Calculated properties

Q: What does r2SCAN ΔSCF on r2SCAN+rVV10 geometries give for a surface Ge atom (bonded to H and 2 Ge, and to Ga of the adsorbate; 0.2 Å above the adsorbate-free surface's top heavy atom) beside reacted GaMe3 (split into C2H6Ga (on Ge) and CH3 (on Ge)) on hydrogen-passivated Ge(100)-2×1 surface with a single H on every dimer atom (0.78 nm⁻² coverage) (remark: its lab check passed, but had no case like this; a 3p hole stands in for the 3d one; other products may be lower)?
A: The core-level Ge 3d5/2 binding energy (from the vacuum level of the adsorbate-free surface, calibrated to one measured line) is 33.62 eV, the core-level Ge 3d5/2 binding-energy shift (relative to the substrate's own line) is -0.03 eV, the initial-state part of the Ge 3d5/2 shift (relative to the substrate's own line) is -0.31 eV and the final-state (screening) part of the Ge 3d5/2 shift (relative to the substrate's own line) is 0.28 eV.